Simulation summary

Nb$_4$CuSi (P4/mcc, tetragonal)
functional: r2SCAN+rVV10
electronic density of states near the Fermi level (within about 0.4 eV): 0.814 states/eV per atom

Sc$_2$ZrAl$_6$ (10$\bar{1}$0) surface (P6/mmm, hexagonal), 19.9 Å film
functional: hybrid DFT (HSE06)
theoretical energy band gap: 0.00 eV

Pd$_3$Ag$_4$ (Immm, orthorhombic)
functional: WC
electronic density of states near the Fermi level (within about 0.2 eV): 0.372 states/eV per atom

Pb$_2$HgS$_2$I$_2$ (C2/m, monoclinic)
functional: DFT (PBEsol)
volume per atom: 31.5 Å³ per atom

Ru$_3$RhPt$_2$ (11$\bar{2}$0) surface (P3m1, trigonal), 6.8 Å film
functional: HSE03
remark: doubtful: it includes the strain energy of another functional's geometry
surface energy per unit area: 2.86 J/m2

Sr$_5$Mg (10$\bar{1}$0) surface (R32, rhombohedral), 8.1 Å film
functional: DFT (PBEsol)
mean nearest-neighbor separation: 3.611 Å
slab thickness between the outermost nuclei: 6.785 Å
minimum interatomic distance: 3.520 Å

chalcopyrite GaAlAs2 (I-42d)
functional: HISS+SOC
theoretical energy band gap: 2.23 eV

TiMo3Se4Te4 (P3m1), S substituting for Se (site 2 of 4), 1 in 12
functional: rVV10
ΔE$_{sub}$: -0.42 eV

FeAl (Imma)
functional: r2SCAN+rVV10
E$_{form}$: -0.21 eV per atom
measured: FeAl (B2, Pm-3m): formation enthalpy = -12.2 kcal/mol

Sr$_2$CrNbO$_6$ (C2/m, monoclinic), neutral interstitial oxygen, 30-atom cell
functional: WC
remark: not the ground state
total spin moment m$_s$ of the cell: 9 μ_B
maximum atom-resolved spin moment: 2.546 μ_B

InGaSb2 (I-42d), (110) surface, 13.4 Å film
functional: DFT (r2SCAN)
CBM depth below vacuum: 3.94 eV

VSn$_4$Se$_{10}$ (C2/m, monoclinic), 2D sheet, 2 layers
functional: WC
remark: doubtful: the cells may differ in a second way, such as a distortion that only some of them made, so their differences needn't come from the stated change
magnetic moment per atom: 0.03 μB per atom

CaY$_2$HfP$_4$ (P2/m, monoclinic), niobium-on-hafnium substitution, 1 in 4
functional: PET-OMAD-S (machine-learned potential)
ΔE$_{sub}$: 1.58 eV

Sr$_2$SnSb$_2$ (1 0 0) surface (P4/mbm, tetragonal), 4.1 Å film
functional: DFT (r2SCAN)
electronic density of states near the Fermi level (within about 0.2 eV): 1.262 states/eV per atom

Ni$_2$In$_3$ (P$\bar{3}$m1, trigonal), bismuth-on-indium substitution (11-fold site), 1 in 18
functional: GAM
remark: doubtful: it includes the strain energy of another functional's geometry
ΔE$_{sub}$: 0.53 eV

cadmium diarsenide (0 0 1) surface (P4$_1$2$_1$2, tetragonal), 10.3 Å film
functional: DFT-LDA
ionization potential: 4.84 eV

Au$_2$In$_2$SnBi (R3m, rhombohedral), neutral antisite bismuth on the indium sublattice (4-fold site), 24-atom cell, from the pure elements
functional: hybrid DFT (HSE06)
remark: doubtful: it includes the strain energy of another functional's geometry
formation energy: 0.71 eV

Ga$_4$Si$_2$SeS (I$\bar{4}$, tetragonal)
functional: vdW-DF2
volume per atom: 25.0 Å³ per atom

TiVMo$_2$N$_4$ (11$\bar{2}$0) surface (P$\bar{6}$m2, hexagonal), 5.6 Å film
functional: hybrid DFT (HSE06)
remark: doubtful: it includes the strain energy of another functional's geometry
surface energy per unit area: 2.68 J/m2

Pt$_2$Ag$_3$ (P2/m, monoclinic), neutral silver-site vacancy (site 2 of 3), 30-atom cell, Pt-rich
functional: TM
remark: doubtful: it includes the strain energy of another functional's geometry
formation energy: 1.70 eV

RuIr2Si2 (P-3m1)
functional: DFT (PBEsol)
volume per atom: 13.9 Å³ per atom

InBN2 (I-42d), (110) surface, 9.5 Å film
functional: LAK
CBM depth below vacuum: 3.89 eV

NaInSb (P1), neutral Na interstitial, 36-atom cell
functional: DFT (r2SCAN)
theoretical energy separation between the highest filled and lowest empty states: 0.000 eV

Mg2STe (I-42d)
functional: DFT-LDA
remark: doubtful: it includes the strain energy of another functional's geometry
E$_{form}$: -1.15 eV per atom